Simulation summary

Na2LiCoH6 (P-3m1)
functional: HSE
computed band-gap energy: 4.24 eV